First-principles data

Compound	Space group	Method	Remark	Result
monoclinic terbium pentaphosphide	P21/m	HSE06 hybrid DFT	4f levels left out	theoretical smallest direct gap 1.37 eV; theoretical band gap with SOC 0.62 eV
Sc4Ti3O12	P-1	r2SCAN meta-GGA	-	shear modulus of elasticity 96 GPa; Young's modulus E 250 GPa